Q: What does DFT-r2SCAN give for a nitrogen–nitrogen defect pair (Nᵢ–Nᵢ) in monoclinic HfO₂ (charge -2, at a 3-fold site of O, C1 symmetry, atom: one of the defect's two N, with 1 N and 3 Hf as neighbours)?
A: The largest eigenvalue of the on-site force-constant matrix (all other atoms held fixed) is 67.2 eV/Å², the second-largest eigenvalue of the single-atom Hessian (all other atoms frozen) is 23.6 eV/Å² and the self-force constant along the softest principal axis with the rest of the lattice frozen is 12.6 eV/Å².

Task: estimate the DFT-r2SCAN result for a carbon–phosphorus defect pair (C_{O}–P_{Si}) in α-quartz O₂Si (charge +1, C1 symmetry, atom: the defect's C, with 1 P and 1 Si as neighbours).
Answer: largest eigenvalue of the on-site force-constant matrix (all other atoms held fixed) 46.1 eV/Å², second-largest eigenvalue of the single-atom Hessian (all other atoms frozen) 8.83 eV/Å² and self-force constant along the softest principal axis with the rest of the lattice frozen 4.58 eV/Å²

Q: What does DFT-r2SCAN give for a palladium–hydrogen defect pair (Pd_{Si}–Hᵢ) in diamond cubic Si [Fd3̄m, cubic] (charge +1, Cs symmetry, atom: the defect's H, with 1 Si and 1 Pd as neighbours)?
A: The largest eigenvalue of the on-site force-constant matrix (all other atoms held fixed) is 8.84 eV/Å², the second-largest eigenvalue of the single-atom Hessian (all other atoms frozen) is 6.50 eV/Å², the self-force constant along the softest principal axis with the rest of the lattice frozen is 0.50 eV/Å² and the harmonic ZPE(H) − ZPE(D) is 58 meV.

Task: estimate the DFT-r2SCAN result for a scandium–carbon defect pair (Sc_{Si}–Cᵢ) in 4H-CSi (4H polytype, charge -1, Cs symmetry, atom: the defect's C, with 1 C, 1 Si and 1 Sc as neighbours).
Answer: largest eigenvalue of the on-site force-constant matrix (all other atoms held fixed) 67.0 eV/Å², second-largest eigenvalue of the single-atom Hessian (all other atoms frozen) 19.6 eV/Å² and self-force constant along the softest principal axis with the rest of the lattice frozen 8.87 eV/Å²

Task: estimate the DFT-r2SCAN result for a fluorine–hydrogen defect pair (F_{O}–Hᵢ) in theta-Al₂O₃ (charge 0, at a 3-fold site of O, C1 symmetry, atom: the defect's H, with 2 Al as neighbours).
Answer: largest eigenvalue of the on-site force-constant matrix (all other atoms held fixed) 14.6 eV/Å², second-largest eigenvalue of the single-atom Hessian (all other atoms frozen) 10.4 eV/Å², self-force constant along the softest principal axis with the rest of the lattice frozen 5.16 eV/Å² and harmonic ZPE(H) − ZPE(D) 87 meV